{"compound": "NiPS", "space_group": "P21/c", "system": "(100) surface, 11.0 Å film", "method": "PBEsol", "surface energy [J/m²]": 0.4}
{"compound": "sulvanite-type copper tantalum telluride", "system": "Bi-on-Te substitution, 1/16 substitution", "method": "r2SCAN", "substitution energy [eV]": 1.9}
{"compound": "PtSn3Te8", "space_group": "P-3m1", "method": "PBEsol", "density of states within about 0.4 eV of the Fermi level [states/eV per atom]": 0.499, "energy of mixing from PtTe2 and SnTe2 in the P-3m1 structure [meV/atom]": 0.438}
{"compound": "MoN3Ta2", "space_group": "P-62m", "method": "SCAN+rVV10", "density of states within about 0.4 eV of the Fermi level [states/eV per atom]": 0.525}
{"compound": "Al4CoNi2Pt", "space_group": "P4mm", "system": "(110) slab, slab thickness = 10.2 Å", "method": "r2SCAN", "density of states within about 0.2 eV of the Fermi level [states/eV per atom]": 0.415, "spin polarisation near the Fermi level [%]": -6.11, "largest spin moment on one atom [μB]": 1.310}
{"compound": "AlGa3P3Sb", "space_group": "Pmm2", "system": "neutral Al antisite on the Sb site, 32-atom host supercell, chemical potentials taken from the elemental phases", "method": "MACE-MPA-0 (machine-learned potential)", "formation energy [eV]": 0.7}
{"compound": "ordered Sc0.5In0.5N", "space_group": "Pmma", "system": "O-on-N substitution (next to 5 In and 1 Sc), 1/16 substitution", "method": "r2SCAN", "substitution energy [eV]": -2.2}
{"compound": "ordered In0.25Al0.75N", "space_group": "R3m", "method": "HSE06", "lattice constant a [Å]": 3.188, "lattice constant c [Å]": 31.59, "density [g/cm³]": 4.510, "mean distance to the nearest neighbour [Å]": 1.906, "shortest distance between two atoms [Å]": 1.855}
{"compound": "Ag2S2SeTe", "space_group": "Cc", "system": "neutral S antisite on the Se site, 48 atoms per supercell", "method": "r2SCAN", "mean outward shift of the defect site's first shell of neighbours [Å]": -0.100, "largest shift of a host atom [Å]": 0.133}
{"compound": "Al3La6Ni4RuSn", "space_group": "P-6m2", "system": "neutral Ru antisite on the Ni site (12-fold site), 30-atom host supercell, chemical potentials taken from the elemental phases", "method": "r2SCAN", "formation energy [eV]": 0.4}
{"compound": "Ag4Au3Sn2", "space_group": "C2/m", "system": "(001) slab, slab thickness = 16.7 Å", "method": "HSE06", "remark": "doubtful: it includes the strain energy of another functional's geometry", "surface energy [J/m²]": 0.9}
{"compound": "P4Sr", "space_group": "P21/c", "system": "neutral P self-interstitial, 30 atoms per supercell", "method": "r2SCAN", "computed widest gap near the Fermi level [eV]": 0.496, "computed gap between filled and empty levels [eV]": 0.000}